With DFT (r2SCAN), we obtain for TaNiPd [Pmmn] an energy of formation of -0.37 eV per atom.

Calculations on tetragonal RhAg₃Cu₄ [I4/mmm] with MACE-MPA-0 (machine-learned potential) yield an energy of formation of 0.10 eV per atom.

Calculations on trigonal Ca₂Au₂AsSb [P3m1] with MACE-MPA-0 (machine-learned potential) yield an energy of formation of -0.83 eV per atom.

With hybrid DFT (HSE06), we obtain for Ag2HfSeO6 [R3] an energy of formation of -1.30 eV per atom.

With r²SCAN-L, we obtain for tetragonal WGe [P4/nmm] an energy of formation of 0.16 eV per atom.

Calculations on NiCdC6N6 [Fm-3m] with DFT (PBEsol) yield an energy of formation of 0.49 eV per atom.

With vdW-DF3-opt2, we obtain for orthorhombic Zr₂Br₅Cl [Amm2] an energy of formation of -1.73 eV per atom.

With PET-MAD-S 1.6 (machine-learned potential), we obtain for tetragonal BeCu₂F₄ [I-42m] an energy of formation of -2.04 eV per atom.